[optB88-vdW//r²SCAN+rVV10] clean (111) facet of Cu, reaction Ru(tmm)(CO)3 → Ru(tmm)(CO)2* + CO* (Ru(tmm)(CO)3 = tricarbonyl(trimethylenemethane)ruthenium) at a full inhibitor layer of butanoic acid (bound by nPrCOOH → C4H7O2* + ½ H2; 6.1 per nm²), 1.48 nm² cell (remark: not checked against measurements; a product has no bond to the surface, and might desorb; a surface atom is drawn up, over an unknown barrier; the inhibitors move aside, over an unknown barrier): reaction energy (from the separated reactants to the adsorbed products) = 2.01 eV
[optB88-vdW//r²SCAN+rVV10] clean (110) facet of Mo, reaction AlCl3 → AlCl* + Cl* + Cl* at a full inhibitor layer of (dimethylamino)trimethylsilane (bound by SiMe3(NMe2) → SiC5H14N* + ½ H2; 2.0 per nm²), less one molecule per cell,, 1.54 nm² cell (remark: not checked against measurements): reaction energy (from the separated reactants to the adsorbed products) = -3.30 eV
[HSE06-D3(BJ)//r²SCAN+rVV10] fluorine-functionalized amorphous SiO2 at a coverage of 4.1 F/nm², reaction MoOCl4 → MoOCl3* + Cl* (opening one of the surface's Si-O bonds), 1.45 nm² cell (remark: r2SCAN+rVV10 missed its lab check on barriers; a higher saddle may lie on the way; one patch of a glass that a learned potential made; the slab has a lower form): activation barrier (from the adsorbed state) = 1.39 eV, transition-state energy (relative to the separated reactants) = 0.51 eV
[r²SCAN+rVV10] clean (110) facet of W, reaction [C6H6N]* + MoCp2H2 → H* + [C6H6N]MoH(C5H5)2* (MoCp2H2 = bis(cyclopentadienyl)dihydridomolybdenum) at a full inhibitor layer of aniline (bound by aniline → C6H6N* + ½ H2; 2.7 per nm²), 1.48 nm² cell (remark: not checked against measurements; from a constrained structure, not a true saddle; the true top may be higher): transition-state energy (relative to the separated reactants) = 0.85 eV, activation barrier (from the adsorbed state) = 1.76 eV
[optB88-vdW//r²SCAN+rVV10] bare TiN(100) slab, reaction [C6H6N]* + ZrCl4 → Cl* + [C6H6N]ZrCl3 at a full inhibitor layer of aniline (bound by aniline → C6H6N* + ½ H2; 4.5 per nm²), 1.78 nm² cell (remark: not checked against measurements; in the adsorbed product the ligand only bridges to the surface): reaction energy (from the separated reactants to the adsorbed products) = 0.59 eV
[transition-state theory on optB88-vdW//r²SCAN+rVV10] a-Al2O3 with a surface OH coverage of 7.2 per nm², reaction O-H* + MoO2(acac)2 → O-MoO2(acac)* + Hacac (MoO2(acac)2 = bis(acetylacetonato)dioxomolybdenum) at a full inhibitor layer of acetylacetone (enol) (bound by Hacac + OH* → C5H7O2* + H2O; 3.6 per nm²), 1.11 nm² cell, gas at 10 Pa (remark: not checked against measurements; one patch of a glass that a learned potential made; the slab has a lower form; with estimated vibrations): log10 of the reverse rate constant in s⁻¹ (250 °C) = -5.4, log10 of the reaction probability per collision (250 °C) = -22.1
[transition-state theory on ωB97M-V//r²SCAN+rVV10] amorphous HfO2 with 6.7 OH per nm², reaction O-H* + HfCpCl3 → O-HfCl3* + CpH (HfCpCl3 = trichloro(cyclopentadienyl)hafnium) at a full inhibitor layer of butanethiol (bound by BuSH + OH* → C4H9S* + H2O; 3.3 per nm²), 1.19 nm² cell, gas at 10 Pa (remark: not checked against measurements; a surface atom is drawn up, over an unknown barrier; an unconfirmed saddle; one patch of a glass that a learned potential made; the separated products may be too high; with estimated vibrations): log10 of the net rate per site in s⁻¹, ignoring competing reactions (150 °C) = -17.3, log10 of the net rate per site in s⁻¹, ignoring competing reactions (250 °C) = -11.6, log10 of the net rate per site in s⁻¹, ignoring competing reactions (350 °C) = -9.5
[r²SCAN+rVV10] bare Co(0001), bis(tert-butylimido)bis(dimethylamido)molybdenum adsorbed, 1.47 nm² cell: molecular adsorption energy (negative if bound) = -2.84 eV